DFT results

orthorhombic ordered Cd$_{0.5}$Zn$_{0.5}$O(100) surface [Pna2$_{1}$], 8.8 Å thick film
functional: DFT-HSE06
ionization potential (IP): 6.26 eV

tetragonal Pd-Au-In compound PdAuIn$_{2}$ [P4/mmm]
functional: DFT-PBEsol
elastic Debye temperature θ$_{D}$: 147.3 K

rhombohedral Pb$_{3}$CdS$_{2}$Se$_{2}$(11$\bar{2}$0) surface [R$\bar{3}$m], 10.4 Å thick film
functional: DFT-HSE06
theoretical smallest direct gap: 1.226 eV

CaCu2Si [R-3m], (11-20) surface, 4.1 Å film
functional: DFT-r2SCAN
theoretical bandgap: 0.00 eV

trigonal HfZr$_{2}$Se$_{3}$Te$_{3}$ [P3m1], point defect S$_\text{Te}$ (site 3 of 3), sublattice concentration 1/12
functional: rVV10
average DOS within approximately ±0.4 eV of the Fermi level: 0.257 states/eV per atom

tetragonal ScZrN$_{2}$ (scandium zirconium nitride) [P4/mmm], point defect Mo$_\text{Sc}$, sublattice concentration 1/8
functional: r2SCAN+SOC
energy of substitution: 3.77 eV

rhombohedral ordered InP$_{0.25}$Sb$_{0.75}$ [R3m], neutral point defect Sb$_\text{i}$, 32-atom supercell
functional: DFT (LDA)
remark: doubtful: a label or description may not fit the structure that was computed
average DOS within approximately ±0.4 eV of the Fermi level: 0.123 states/eV per atom

tetragonal sodium zinc arsenate [I$\bar{4}$]
functional: SevenNet-l3i5 (machine-learned potential)
wavenumber of the lowest-lying optical phonon at the Brillouin zone centre (negative if imaginary): 114.0 1/cm